Computed values

Ga4Ir5Mo (P4/mmm)
functional: DFT (r2SCAN)
reflectance (450 nm): 49 %
reflectance (550 nm): 50 %
reflectance (633 nm): 58 %
reflectance (650 nm): 58 %

InAg2Mg6 (Immm)
functional: DFT (r2SCAN)
reflectance (450 nm): 83 %
reflectance (550 nm): 84 %
reflectance (633 nm): 84 %
reflectance (650 nm): 83 %

PdSc2Si3 (Fmmm)
functional: DFT (r2SCAN)
reflectance (450 nm): 47 %
reflectance (550 nm): 51 %
reflectance (633 nm): 51 %
reflectance (650 nm): 51 %

Ir2Ta2La (I4/mmm)
functional: DFT (r2SCAN)
reflectance (450 nm): 47 %
reflectance (550 nm): 50 %
reflectance (633 nm): 50 %
reflectance (650 nm): 50 %

RhBi3 (Pnma)
functional: r2SCAN+rVV10
reflectance (450 nm): 55 %
reflectance (550 nm): 57 %
reflectance (633 nm): 57 %
reflectance (650 nm): 57 %

Pd6CuAl2 (P42/mnm)
functional: DFT (r2SCAN)
reflectance (450 nm): 56 %
reflectance (550 nm): 60 %
reflectance (633 nm): 61 %
reflectance (650 nm): 61 %

CoNi2Cu (R-3m)
functional: DFT (r2SCAN)
reflectance (450 nm): 63 %
reflectance (550 nm): 64 %
reflectance (633 nm): 68 %
reflectance (650 nm): 69 %

LaNiRhSbAs (P4/nmm)
functional: DFT (r2SCAN)
reflectance (450 nm): 48 %
reflectance (550 nm): 47 %
reflectance (633 nm): 50 %
reflectance (650 nm): 50 %